Computed values

Calculations on a surface Zn atom (bonded to 4 O; 1.2 Å below the adsorbate-free surface's top heavy atom; one of 2 alike) beside the adsorbed product of the step O-H* + O-InMe2* → (O)2InMe* + CH4 (earlier: InMe3 binds at O-H and loses Me as CH4) on hydroxylated (0001) slab of wurtzite ZnO (bridging OH: 5.6 nm⁻²) (adsorbed at an areal density of 0.92/nm²) with r2SCAN ΔSCF on r2SCAN+rVV10 geometries (remark: its lab check passed, but had no case like this; the slab has an unscreened polarization field; the slab's own field lowers the top's lines by roughly 0.2 eV against the substrate's; the product may have lower forms) yield a core-level Zn 2p3/2 binding-energy shift (relative to the substrate's own line) of 0.45 eV and an initial-state part of the Zn 2p3/2 shift (relative to the substrate's own line) of 0.32 eV.